First-principles data

HSE06 predicts that Na2BeGeSe2S2 (C2) (remark: doubtful: it includes the strain energy of another functional's geometry) has a ΔH$_{mix}$ relative to Na$_{2}$BeGeSe$_{4}$ (I$\bar{4}$) and Na$_{2}$BeGeS$_{4}$ (I$\bar{4}$) of 4.389 meV/atom.